## Sc2O2ClBr [Pmm2]
HSE06+D3 results
calculated minimum direct energy gap: 5.015 eV

## LaPdSb₂ [P4/nmm, No. 129], (100) facet, film 4.5 angstroms in thickness
HSEsol results
remark: doubtful: it includes the strain energy of another functional's geometry
surface energy per unit area: 0.88 J/m2

## In₃Ga₃N₄As₂ [P3m1, No. 156], cobalt-for-gallium substitution (site 2 of 3), 1 of 9 replaced
r2SCAN meta-GGA results
substitution energy: 1.09 eV

## NbPdSi [P-62m, No. 189]
HSE06 hybrid DFT results
calculated bandgap: 0.00 eV

## Y4Au3Zn [P4/mmm], neutral Zn vacancy, 32-atom cell
BEEF-vdW results
density of states within about 0.4 eV of the Fermi energy: 0.817 states/eV per atom

## Hf₂ZrSn₂S₁₀ [Cm, No. 8], two-dimensional crystal, layer count 1
HSE06+D3(BJ) results
EA: 5.56 eV

## GaBPSb [Cm, No. 8], silicon-for-phosphorus substitution (next to 1 B), 1 of 6 replaced
DFT-LDA results
density of states within about 0.4 eV of the Fermi energy: 0.120 states/eV per atom

## Ta₂WMo₈ [C2/m, No. 12]
r2SCAN meta-GGA results
closest atom–atom distance: 2.709 Å

## Zr₈Si [I4/mmm, No. 139], (001) facet, film 8.4 angstroms in thickness
DFT (PBEsol) results
work function φ: 3.76 eV

## CsLiSeO₄ [F-43m, No. 216], neutral vacancy on the selenium sublattice, pure-element reservoirs, 56-atom supercell
HSE06 hybrid DFT results
remark: doubtful: it includes the strain energy of another functional's geometry
formation energy: 11.85 eV

## RbAu₂PSe₄ [I222, No. 23]
DFT (PBEsol) results
volume: 27.9 Å3/atom

## CsKLaBiSe₄ [P2/m, No. 10]
SevenNet-0 (machine-learned potential) results
E_f: -1.31 eV per atom

## InTaO3 [C2/m], (010) surface, 8.3 Å film
HISS results
remark: doubtful: it includes the strain energy of another functional's geometry
surface energy per unit area: 0.89 J/m2

## Ni12ZnSb3 [P4/mmm]
r2SCAN+rVV10 results
E_f: -0.12 eV per atom

## CdInAsS [R3m], (11-20) surface, 10.6 Å film
r2SCAN+SOC results
remark: doubtful: it includes the strain energy of another functional's geometry
surface energy per unit area: 0.50 J/m2

## InGa₂As₂Sb [I-4m2, No. 119]
HSE06 hybrid DFT results
remark: doubtful: it includes the strain energy of another functional's geometry
E_f: -0.33 eV per atom

## In3S4 [I41/amd], Al substituting for In (4-fold site), 1 in 12
r2SCAN meta-GGA results
density of states within about 0.4 eV of the Fermi energy: 0.222 states/eV per atom

## Ca₃PdCu [P2₁/m, No. 11]
r2SCAN+SOC results
remark: doubtful: it includes the strain energy of another functional's geometry
E_f: -0.35 eV per atom

## Hf6Re2WPt3 [Cmmm]
HSE06 hybrid DFT results
calculated bandgap: 0.00 eV

## MnPd₁₀ [C2/m, No. 12], (100) facet, film 13.4 angstroms in thickness
SevenNet-l3i5 (machine-learned potential) results
surface energy per unit area: 1.50 J/m2

## SnZnO₂ [Pm, No. 6], (010) facet, film 15.3 angstroms in thickness
r2SCAN+rVV10 results
calculated minimum direct energy gap: 1.519 eV

## ordered Ba₀.₅Sr₀.₅Al₂ [F-43m, No. 216], calcium-for-strontium substitution, 1 of 4 replaced
HISS+SOC results
density of states within about 0.4 eV of the Fermi energy: 0.417 states/eV per atom

## RbBeCl3 [Cmc21], (010) surface, 13.7 Å film
HSE12s results
EA: 1.35 eV

## AgBrCl, sheet
BEEF-vdW results
density of states within about 0.4 eV of the Fermi energy: 0.783 states/eV per atom